Compound  Symmetry  Case  Method  Remark  Result
O at an interstitial site in amorphous In-Zn oxide (In:Zn = 1:1 at. ratio)  -  charge -1, with O bonded to Zn at 1.89 Å, In at 2.20 Å, In at 2.31 Å  r2SCAN meta-GGA  a learned potential made the glass  net charge on that O (Bader partitioning) -1.14 e
hydroxyl-terminated α-Al2O3(0001) (15.3 μ-OH/nm²)  -  band of the C-C stretch of CH bonded to two C (the higher in wavenumber of 2 such; one mode per cell) at the reacting site after the step O-H* + Hf(MeCp)2Me(OMe) → O-Hf(MeCp)2(OMe)* + CH4, 1.4 nm² cell  r²SCAN+rVV10  not checked against measurements; the product may have lower forms  infrared band strength per cell for out-of-plane polarisation 0.1 km/mol
pristine Ru(0001) against a methylated amorphous SiO2 model of SiOCH bearing 2.8 Si-CH3 and 1.4 OH groups per nm²  -  initial uptake of bis(ethylcyclopentadienyl)ruthenium after the inhibitor pentanenitrile (100 Pa; a layer with a one-molecule gap in each cell wherever it stays), precursor at 10 Pa  transition-state theory on r²SCAN+rVV10 (no better than guessing on published processes)  this method missed its lab check on sticking probabilities; first steps on ideal surfaces, not a film's selectivity; one patch of a glass that a learned potential made; the limits are for a further step that takes 1 s or no time; the slab may have a lower form; this approach missed its lab check on selectivity; uptake on Ru(0001) is rough; uptake on SiOCH may be too high  minimum log10 ratio of the uptake rate on Ru(0001) to that on SiOCH at 150 °C 17.4; upper bound on log10 of the uptake-rate ratio, Ru(0001) to SiOCH, at 150 °C 21.3
the gas-phase reaction AlH2(SiMe3) → AlH2 + SiMe3  -  -  a collision-limit estimate on ωB97M-V//PBE0-D3(BJ)  not checked against measurements  log10(k∞,max/s⁻¹) at 200 °C -14.7; log10(k∞,max/s⁻¹) at 300 °C -9.1; log10(k∞,max/s⁻¹) at 400 °C -5.2
lone Cu adatom at a step of W(110) whose edge runs along a close-packed row  -  -  transition-state theory on r²SCAN+rVV10  this method missed its lab check on barriers; the slab's magnetism may be an artefact  interlayer mass-transport rate per path, hopping mechanism, downward, at 25 °C 1800 s⁻¹; interlayer mass-transport rate per path, hopping mechanism, downward, at 100 °C 100000 s⁻¹; interlayer mass-transport rate per path, hopping mechanism, downward, at 250 °C 1e+07 s⁻¹; interlayer mass-transport rate per path, hopping mechanism, downward, at 400 °C 1.3e+08 s⁻¹
gas-phase ion-pair dissociation e⁻ + MoCl2(OH) → MoCl(OH)⁺ + Cl⁻ + e⁻  -  -  CCSD(T)//ωB97X-D3(BJ)  not checked against measurements  thermochemical threshold at 0 K 8.46 eV
SiO2 on Si0.75Ge0.25(001) pseudomorphic to Si  -  O atom (bonded to 2 Si at 1.61 to 1.67 Å with an angle of 130°; 3.5 Å from the defect's centre; 1.3 Å into the amorphous SiO2 from the interface) at an O vacancy with added F (charge 0; spin moment 1 μB; 3.8 Å into the amorphous SiO2 from the interface) in a stack  r²SCAN ΔSCF on HSE06 geometries  atoms' shifts narrowly missed their lab check; one small model of the interface; the alloy is an ordered stand-in; the mean of any spin-split line  O 1s XPS peak shift toward higher binding energy from the average position inside the amorphous SiO2 before the defect is introduced -1.10 eV
a-InGaZnO4 obtained at a quenching rate of 3 K ps⁻¹  -  Zn atom (bonded to 4 O at 1.88 to 2.06 Å), defect-free, quenched sample 7  LAK on r²SCAN geometries  such values missed their lab check; a learned potential made the glass  C_Q (e²qQ/h) of ⁶⁷Zn 25.1 MHz
silicon (Si)  Fd-3m  (111) cleavage through a layer of substitutional C on Si sites, 1.95 C per nm² or 1 per 4 primitive cells of the plane, neutral cell, cut between atomic planes 2.36 Å apart  r2SCAN meta-GGA  -  decohesion energy without relaxation at a separation of 2.2 Å beyond the equilibrium interplanar spacing 3.153 J/m2; unrelaxed cleavage energy at full separation 3.299 J/m2
Al(111) with one Al atom 4.7 Å below the surface replaced by W  -  -  rev-vdW-DF2  -  perpendicular height of tungsten measured from the outermost atoms of the clean surface -4.81 Å; off-centre displacement of the tungsten atom 0.11 Å; minimum W–Al interatomic distance 2.78 Å; atoms-in-molecules (AIM) charge of tungsten -2.33 e; Δr_max (host atoms) 0.16 Å
AlN (10-10) surface, NH2:Al = 1:1 and H:N = 1:1 in the top layer, NH2 on Al and H on N  -  reaction N-H* + WF6 → N-WF5* + HF (first ligand exchange), 0.93 nm² cell  rev-vdW-DF2//r²SCAN+rVV10  not checked against measurements; other bonds change too  E_ads of the unreacted molecule (negative = bound) -1.10 eV; reaction energy from separated reactants to separated products -0.87 eV; reaction energy ΔE, separated reactants → adsorbed products (before desorption) -1.31 eV; energy required to desorb the gaseous product 0.44 eV
wurtzite gallium nitride  -  Ta substitutional on Ga (Ta(Ga)), net spin 0 μB at charge +2 and 1 μB at charge +1  HSE06 hybrid DFT  -  E(+1/+2) - E_VBM 2.96 eV; E_CBM - E(+1/+2) 0.25 eV
dissociative electron attachment to gas-phase GaClBr2 yielding Br⁻ and GaClBr  -  -  ωB97M-V//ωB97X-D3(BJ)  not checked against measurements  thermochemical threshold at 0 K 0.20 eV
the gas-phase dissociative electron attachment e⁻ + AsOBr2 → AsOBr + Br⁻  -  -  r²SCAN-D4//ωB97X-D3(BJ)  not checked against measurements  thermochemical threshold at 0 K -2.22 eV
the gas-phase dissociation SiCl2(OtBu)⁻ → SiCl2 + OtBu⁻  -  -  ωB97M-V//ωB97X-D3(BJ)  not checked against measurements  energy of dissociation at 0 K 3.74 eV
OH adsorbed on Ru/Si-terminated CsCl-type RuSi(110)  -  -  RPBE//rev-vdW-DF2  the same calculation in rev-vdW-DF2 missed its lab check  formation energy (reference species: H2O(g), H2(g)) -0.14 eV
thermal ALD of Ir on Ir(111) from Ir(EtCp)(cod), then O2  -  doses: 10 Pa for 2 s then 100 Pa for 10 s, with 5 s purges, cod: 1,5-cyclooctadiene  a mean-field microkinetic model on optB88-vdW//rev-vdW-DF2 (worse than guessing on published processes)  this model missed its lab check; the model has no sink for the precursor's carbon, so any that stays limits growth; no growth of Ir, with solid IrO2 favoured; that may be false, as this functional puts deposition too far uphill  net areal density of Ir atoms added per cycle at 200 °C 0.00 atoms/nm²
Cl atom adsorbed on Mo(110) at a Cl precoverage of 5.3 nm⁻²  -  1.12 nm² cell  rev-vdW-DF2  the layer rearranges into a higher form than its reference, and a lower one may exist  q_ads (Bader) -0.57 e; ΔΦ_ads 0.06 eV; highest harmonic vibrational frequency of the adsorbate 257 1/cm
Tc–Tl pair (neutral atoms, isolated)  -  lowest electronic state found, relative to the separate atoms  scalar-relativistic LDA  not checked against measurements  interatomic potential energy U(r) at r = 0.4 Å 7878.6 eV; interatomic potential energy U(r) at r = 0.45 Å 5493.0 eV; interatomic potential energy U(r) at r = 0.5 Å 3932.1 eV; interatomic potential energy U(r) at r = 0.6 Å 2165.2 eV; interatomic potential energy U(r) at r = 0.7 Å 1256.1 eV; interatomic potential energy U(r) at r = 0.8 Å 740.9 eV
the reaction B2* → 2 B* on Ru(10-15)  -  -  rev-vdW-DF2  -  B–B distance at the transition state (breaking bond) 1.90 Å; imaginary frequency of the transition state (magnitude, rigid slab) 219 1/cm; Q_ads^TS (Bader, net) -0.24 e; ZPE(TS) − ZPE(reactant state) -0.06 eV
reaction in which aqueous F⁻ cleaves the Si-H bond of Si(OH)2F-H  -  3 further explicit waters, etchant at 1 mol/L, associative path  DLPNO-CCSD(T)/CBS//B3LYP-D4 plus ωB97M-V/SMD solvation  this method missed its lab check  Gibbs free energy of the product complex relative to the separated reactants at 25 °C -89.3 kJ/mol
wz-AlN:Ga,Y with 8.33% Ga and 8.33% Y as percentages of all cation sites  -  stress-free, one quasi-random Al40Ga4Y4N48 cell  r²SCAN+rVV10  -  static dielectric constant perpendicular to c at fixed strain 8.66; static dielectric constant parallel to c at constant strain, ε∥^S 10.16
MFM capacitor at 0 V (ferroelectric: tetragonal P4mm BaTiO3 (001), both electrodes: Au (001))  -  17 cation planes thick, ending in TiO2, fcc Au strained to fit the film, abrupt single-domain model  HSE06 band edges on the r²SCAN+rVV10 line-up  this method missed its lab check; sensitive to the k-mesh; carriers spilled into the film in r2SCAN+rVV10, so barriers and fields reflect a pinned band edge, not the interface  electron injection barrier at the electrode from which the polarization points away 0.31 eV; φBn at the interface where P points from the film into the electrode 0.14 eV; hole barrier Φh at the interface with negative bound polarization charge 3.00 eV; p-type Schottky barrier with polarisation pointing towards the interface 3.16 eV
gas-phase reaction WCp(CO)2(NO) → WCp(CO)(NO) + CO  -  -  a collision-limit estimate on ωB97M-V//PBE0-D3(BJ)  not checked against measurements; a ground state's spin is unsure  log10(k∞,max/s⁻¹) at 200 °C -8.5; log10(k∞,max/s⁻¹) at 300 °C -3.8; log10(k∞,max/s⁻¹) at 400 °C -0.6